Simulation summary

- Ti5O7 (space group #12): r2SCAN energy of formation -3.1 eV/atom
- Y2PtO5 (space group Cc): r2SCAN energy of formation -2.6 eV/atom
- Ba2CaMnSe4 (space group #11): r2SCAN energy of formation -2.0 eV/atom
- terbium trihydride (space group #198): r2SCAN energy of formation -0.7 eV/atom
- CoHfSnO6 (space group #182): r2SCAN+U+rVV10 energy of formation -2.1 eV/atom
- Mg15Mo4O21 (space group #12): r2SCAN+U energy of formation -2.7 eV/atom
- Lu2RuO6 (space group #142): r2SCAN energy of formation -2.5 eV/atom
- BeAl2As2Te (space group #156): r2SCAN+rVV10 energy of formation -0.5 eV/atom